{"formula": "orthorhombic Hf₀.₅Zr₀.₅O₂ capacitor with W(001) electrodes and 6.0 excess oxygen atoms per nm²", "case": "Zr atom (bonded to 6 O at 2.07 to 2.25 Å and 1 F at 2.13 Å; bonded to the added F; 2.8 Å into the orthorhombic Hf0.5Zr0.5O2 from the electrode's outer plane that the polarization points towards) at F on O's site (2.4 Å into the orthorhombic Hf0.5Zr0.5O2 from the electrode's outer plane that the polarization points towards) in a stack", "xc": "LAK ΔSCF on r2SCAN geometries", "remark": "atoms' shifts narrowly missed their lab check; one small model of the interface; the stack has a lower, rebuilt form; a final state screened by an electron from the metal, up to 1 eV under the poorly screened one; the oxide's binding energies are probably too high", "difference of the Zr 3d binding energy from that of gaseous ZrF4 (the solid's counted from the Fermi level, and the gas's from the vacuum level) [eV]": -9.61}